First-principles data

## Mg2HgS3 (P3m1)
GGA-PBEsol results
electron effective mass: 0.16 mₑ